DFT results

| crystal | space group | system | method | remark | log10 of the vacancy concentration per host atom required to trap 50% of the S at 100 °C | log10 of the vacancy concentration per host atom required to trap 50% of the S at 400 °C | log10 of the vacancy concentration per host atom required to trap 50% of the S at 800 °C |
|---|---|---|---|---|---|---|---|
| Mo3Si | Pm-3n | S trapped at a vacancy of Si | PBEsol on rescaled r2SCAN geometries | not checked against measurements | -94.5 | -52.4 | -32.9 |
| Ti5Si3 | P63/mcm | S trapped at a vacancy of Si | RPBE on rescaled r2SCAN geometries | not checked against measurements | -21.8 | -12.7 | -8.4 |